Calculated properties

According to r2SCAN+rVV10, 1T-SnSSe (remark: doubtful: it includes the strain energy of another functional's geometry) has an E_form of -0.51 eV per atom.
According to HSE06@PBE, a 2D sheet of Mo2SSe3 [P2/m] (number of layers: 3) has a computed minimum direct energy gap of 1.714 eV.
At the PBEsol level, PdAuSn8 [C222] shows an electronic DOS in a window of about ±0.4 eV centered on the Fermi energy of 0.426 states/eV per atom, a formation energy referenced to the Ccce phases of AuSn4 and PdSn4 of 0.767 meV per atom and a frequency of the highest optical mode at Γ in the computed cell of 158.1 cm-1.
According to SevenNet-l3i5+D3(BJ) (machine-learned potential), a 2D sheet of In2TeSe [P63mc] (number of layers: 3) has a cleavage energy of 0.26 J/m2.
According to r²SCAN, MgSc2GeO6(010) surface [P21/c] (5.3 Å slab) has a valence band maximum below the vacuum level of 6.58 eV.
At the r²SCAN level, NaCl-type NaI(110) surface (4.5 Å slab) shows a valence band maximum below the vacuum level of 6.09 eV. When NaI (Fm-3m) is measured, the ionisation energy is 7.3 eV (photoemission threshold).
At the PBE level, WC-type NbN [P-6m2] shows an electronic DOS in a window of about ±0.4 eV centered on the Fermi energy of 0.126 states/eV per atom.
At the HSE06@PBE level, Al2GaAs3(010) surface [Imm2] (18.3 Å slab) shows a computed band-gap energy of 1.61 eV.